First-principles data

Formula, Space group, System, Theory, Remark, Result
ordered Hg0.5Zn0.5S0.75Se0.25, R3m, -, HSE06, -, formation energy per atom -0.56 eV per atom
CuRbS, I4/mmm, started as I4/mmm, r²SCAN, -, formation energy per atom -0.84 eV per atom
Mn5Si, Cmmm, -, PET-OMat-S (machine-learned potential), without LO-TO splitting, ω_max(Γ) 368 cm-1
GeSY, P4/nmm, -, GGA-PBEsol, -, "C33 152.3 GPa; C44 38.92 GPa; orientationally averaged unscreened plasma frequency 5.588 eV; bare in-plane plasma frequency ωp,ab 6.771 eV; intraband plasma energy for polarisation parallel to the c axis 1.408 eV; directionally averaged resistivity–mean free path product 15.51 10⁻¹⁶ Ω m²"
rubidium bisulfide (RbHS), Cmc21, at 3 GPa, GGA-PBEsol, -, enthalpy relative to the Cmcm phase -11.81 meV atom⁻¹
calcite-type gallium orthoborate, R-3c, -, HSE06@PBE, -, theoretical energy band gap 6.04 eV
CFeLa, P4/nmm, -, r²SCAN, -, V/N 17.2 Å³/atom
HgNbRh2, I4/mmm, -, HSE12, -, theoretical energy band gap 0.00 eV